Calculated properties

Crystal; Space group; System; Functional; Result
molybdenum; Im-3m, cubic; F_Mo–N_i pair (with F off-center), 108-site supercell, F–N distance 2.66 Å, no shared host neighbors, F coordinated by 4 Mo and N by 5 Mo; r²SCAN; "V_rel(pair) − ΣV_rel(isolated defects) 0.5 Å^3; largest displacement among the host lattice atoms 0.38 Å; q_Bader(F) -0.78 e; closest F-Mo contact 2.20 Å; displacement of F from the ideal lattice site 1.07 Å; q_Bader(N) -1.42 e"
Cu; Fm-3m; Mg-Mg pair (Mg on Cu's site), 108-site supercell, 3.54 Å apart, on lattice sites 3.57 Å apart, sharing 4 host neighbours; r²SCAN; "V_rel(pair) − ΣV_rel(isolated defects) 0.9 Å^3; largest displacement among the host lattice atoms 0.09 Å; q_Bader(Mg) 1.53 e; closest Mg-Cu contact 2.58 Å; displacement of Mg from the ideal lattice site 0.02 Å"